Computed values

When Au3Li2Sm (P4/mmm) is calculated with r2SCAN, the bulk modulus is 65 GPa.
When FeLa3O6 (Cmc21) is calculated with r2SCAN, the bulk modulus is 123 GPa.